formula	symmetry	case	method	remark	result
rhombohedral V2WNb2C5	R-3m	(0001) biaxial strain, ε = +1%	GGA-PBEsol	-	calculated electronic band gap 0.00 eV
monoclinic ordered InP0.5As0.5	Cm	+2% uniaxial deformation along [100], cell otherwise fixed	GFN1-xTB (tight binding)	-	strain energy 3.042 meV atom⁻¹; uniaxial tensile stress (negative in compression) 1.780 GPa
PtNiGeSi	Pm	+1.2% biaxial strain in the (001) plane	PET-MAD-S 1.6 (machine-learned potential)	-	strain energy 2.869 meV atom⁻¹; average in-plane stress (tensile positive) 2.634 GPa
tetragonal KZn4As3	P4/mmm	-	GGA-PBEsol	-	volume 21.3 Å³ per atom
orthorhombic CuZn3Sn2	Pmm2	-	PBE+SOC	doubtful: it includes the strain energy of another functional's geometry	ΔEf 0.12 eV per atom
monoclinic InSe	-	+2.25% uniaxial deformation along [010], cell otherwise fixed	PBE+D3	-	lowest q = 0 optical phonon frequency ν_opt (minus sign if imaginary) 52.19 cm-1
RbPb2O6I	Fm-3m	-	GGA-PBE	-	ΔEf -0.71 eV per atom
orthorhombic ordered Ti0.5Zr0.5O2	Cmmm	in the unit cell of HfZrO4	r²SCAN	-	lowest q = 0 optical phonon frequency ν_opt (minus sign if imaginary) -271.7 cm-1